Calculated properties

crystal  functional  remark  E_form [eV/atom]
As10Sb9Se81 glass  r2SCAN+D3  a learned potential made the glass; the network and its density may be an artifact of the potential  0.002